Simulation summary

compound, space group, lab value, theory, result
CrAl4, Im-3m, -, HISS, shear modulus (Hill average) 75.78 GPa; Young's modulus (Hill average) 183.0 GPa; elastic constant C11 239.2 GPa; elastic constant C12 36.85 GPa; elastic constant C44 62.36 GPa; highest zone-centre vibration of the computed cell 431.8 cm⁻¹
Cd6SSeTe4, P3m1, -, PET-MAD-S 1.6 (machine-learned potential), shear modulus (Hill average) 9.50 GPa; Young's modulus (Hill average) 26.45 GPa; elastic constant C11 57.36 GPa; elastic constant C12 35.11 GPa; elastic constant C13 29.07 GPa; elastic constant C33 69.69 GPa
Sr2SeF2, I4/mmm, -, PET-MAD-S 1.6 (machine-learned potential), shear modulus (Hill average) 29.71 GPa; Young's modulus (Hill average) 75.28 GPa; elastic constant C11 127.0 GPa; elastic constant C12 6.89 GPa; elastic constant C13 26.38 GPa; elastic constant C33 111.1 GPa
Pt3IrSi2, P-4m2, -, PET-MAD-S 1.6 (machine-learned potential), shear modulus (Hill average) 88.77 GPa; Young's modulus (Hill average) 233.9 GPa; Poisson's ratio (Hill average) 0.317; longitudinal speed of sound in a polycrystal 4.670 km/s; transverse speed of sound in a polycrystal 2.415 km/s; elastic Debye temperature 325.2 K
scheelite-type CaMoO4, I41/a, "shear modulus 40 GPa (tetragonal, single crystal, 298 K, Hill average of single-crystal constants, adiabatic, ultrasonic pulse), Young's modulus 103 GPa, C11 144.7 GPa (single crystal), C12 68.61 GPa (single crystal), C13 46.6 GPa (tetragonal, single crystal, 298 K), C33 126.5 GPa (tetragonal, single crystal, 298 K)", r2SCAN, shear modulus (Hill average) 41.17 GPa; Young's modulus (Hill average) 106.3 GPa; elastic constant C11 151.4 GPa; elastic constant C12 66.22 GPa; elastic constant C13 49.96 GPa; elastic constant C33 133.6 GPa
NbRh2Pd, P4/mmm, -, PET-OMAD-S (machine-learned potential), shear modulus (Hill average) 126.4 GPa; Young's modulus (Hill average) 323.0 GPa; elastic constant C11 366.7 GPa; elastic constant C12 178.5 GPa; elastic constant C13 178.7 GPa; elastic constant C33 380.6 GPa
Ti6In2O, Fm-3m, -, PBEsol, shear modulus (Hill average) 57.31 GPa; Young's modulus (Hill average) 151.1 GPa; elastic constant C11 173.1 GPa; elastic constant C12 121.3 GPa; elastic constant C44 96.80 GPa; Poisson's ratio (Hill average) 0.318
Hg7S5Se2, R3m, -, PBEsol, shear modulus (Hill average) 15.24 GPa; Young's modulus (Hill average) 42.00 GPa; elastic constant C11 83.23 GPa; elastic constant C12 46.57 GPa; elastic constant C13 41.58 GPa; elastic constant C33 89.92 GPa
Co4GaAlSn2, Pmmm, -, PET-OMat-S (machine-learned potential), shear modulus (Hill average) 52.72 GPa; Young's modulus (Hill average) 140.8 GPa; highest zone-centre vibration of the computed cell 288.1 cm⁻¹; energy of mixing from Co4GaAl3 and Co4GaSn3 in the Pmmm structure 30.05 meV/atom; Poisson's ratio (Hill average) 0.335; longitudinal speed of sound in a polycrystal 4.984 km/s
Zr2NiSb, Amm2, -, MACE-MPA-0 (machine-learned potential), shear modulus (Hill average) 55.97 GPa; Young's modulus (Hill average) 146.0 GPa; Poisson's ratio (Hill average) 0.304; longitudinal speed of sound in a polycrystal 5.106 km/s; transverse speed of sound in a polycrystal 2.710 km/s; elastic Debye temperature 333.5 K
TiNbVW, F-43m, -, PET-OMAD-S (machine-learned potential), shear modulus (Hill average) 29.10 GPa; Young's modulus (Hill average) 82.59 GPa; elastic constant C11 219.5 GPa; elastic constant C12 145.5 GPa; elastic constant C44 24.77 GPa; Poisson's ratio (Hill average) 0.419
ordered Hg0.5Zn0.5Se, P3m1, -, Stillinger-Weber (force field), shear modulus (Hill average) 22.97 GPa; Young's modulus (Hill average) 61.03 GPa; elastic constant C11 100.1 GPa; elastic constant C12 47.04 GPa; elastic constant C13 38.71 GPa; elastic constant C33 86.79 GPa
Y2ScNa3O6, C2/m, -, PBEsol, shear modulus (Hill average) 60.14 GPa; Young's modulus (Hill average) 148.8 GPa; Poisson's ratio (Hill average) 0.237; longitudinal speed of sound in a polycrystal 6.497 km/s; transverse speed of sound in a polycrystal 3.813 km/s
Ba4SrO5, I4/m, -, MACE-MPA-0 (machine-learned potential), shear modulus (Hill average) 36.79 GPa; Young's modulus (Hill average) 93.05 GPa; elastic constant C11 116.4 GPa; elastic constant C12 41.19 GPa; elastic constant C13 39.57 GPa; elastic constant C33 119.7 GPa
Sc2Se3, R-3, -, PET-OMat-S (machine-learned potential), shear modulus (Hill average) 29.92 GPa; Young's modulus (Hill average) 74.21 GPa; elastic constant C11 88.40 GPa; elastic constant C12 25.97 GPa; elastic constant C13 29.06 GPa; elastic constant C33 83.63 GPa
In2PAs, I-42d, -, PET-OMAD-S (machine-learned potential), shear modulus (Hill average) 28.64 GPa; Young's modulus (Hill average) 74.03 GPa; elastic constant C11 83.73 GPa; elastic constant C12 47.20 GPa; elastic constant C13 47.34 GPa; elastic constant C33 83.55 GPa
SnSi6C2Ge5, R3m, -, MACE-MPA-0 (machine-learned potential), shear modulus (Hill average) 36.16 GPa; Young's modulus (Hill average) 94.70 GPa; elastic constant C11 137.0 GPa; elastic constant C12 64.47 GPa; elastic constant C13 47.94 GPa; elastic constant C33 150.3 GPa
ZrTiP2O, C2/m, -, SevenNet-0 (machine-learned potential), shear modulus (Hill average) 29.15 GPa; Young's modulus (Hill average) 77.87 GPa; Poisson's ratio (Hill average) 0.336; longitudinal speed of sound in a polycrystal 5.256 km/s; transverse speed of sound in a polycrystal 2.615 km/s; elastic Debye temperature 340.4 K
Be3Cd2STe4, Cm, -, MACE-MPA-0 (machine-learned potential), shear modulus (Hill average) 22.00 GPa; Young's modulus (Hill average) 57.37 GPa; highest zone-centre vibration of the computed cell 472.3 cm⁻¹; energy of mixing from Be5STe4 and Cd5STe4 in the Imm2 structure 72.77 meV/atom; Poisson's ratio (Hill average) 0.304; longitudinal speed of sound in a polycrystal 3.901 km/s
Fe4Cu5, I4/mmm, -, MACE-MPA-0 (machine-learned potential), shear modulus (Hill average) 43.62 GPa; Young's modulus (Hill average) 118.5 GPa; elastic constant C11 193.1 GPa; elastic constant C12 81.73 GPa; elastic constant C13 140.0 GPa; elastic constant C33 164.9 GPa
KBa2SbO, P4/mmm, -, MACE-MPA-0+D3(BJ) (machine-learned potential), shear modulus (Hill average) 26.26 GPa; Young's modulus (Hill average) 65.89 GPa; elastic constant C11 81.34 GPa; elastic constant C12 29.17 GPa; elastic constant C13 23.50 GPa; elastic constant C33 87.94 GPa
K2PdS3, C2/m, -, SevenNet-l3i5 (machine-learned potential), shear modulus (Hill average) 11.44 GPa; Young's modulus (Hill average) 31.45 GPa; highest zone-centre vibration of the computed cell 274.6 cm⁻¹; Poisson's ratio (Hill average) 0.375; longitudinal speed of sound in a polycrystal 4.207 km/s; transverse speed of sound in a polycrystal 1.881 km/s
Cu2CdGeS3Se, Cm, -, PET-OMat-S (machine-learned potential), shear modulus (Hill average) 25.39 GPa; Young's modulus (Hill average) 67.37 GPa; highest zone-centre vibration of the computed cell 339.6 cm⁻¹; Poisson's ratio (Hill average) 0.327; longitudinal speed of sound in a polycrystal 4.537 km/s; transverse speed of sound in a polycrystal 2.302 km/s
Cs3TeO4Cl, P-43m, -, PBEsol, shear modulus (Hill average) 8.17 GPa; Young's modulus (Hill average) 21.31 GPa; elastic constant C11 38.03 GPa; elastic constant C12 8.28 GPa; elastic constant C44 5.34 GPa